crystal	system	method	remark	bond length W-O [Å]	shortest bond length W-Cl [Å]	longest bond length W-Cl [Å]	shortest bond length W-Co (to the surface) [Å]	longest bond length W-Co (to the surface) [Å]	height above the adsorbate-free surface's top heavy atom [Å]
clean Co(0001)	W atom (in Cl3OW; bonded to O and 3 Cl, and to 3 Co of the surface) of reacted WOCl4 (split into Cl3OW (on Co) and Cl (on Co)), 1.19 nm⁻² coverage	r²SCAN+rVV10	other products may be lower	1.75	2.30	2.56	2.33	3.16	2.1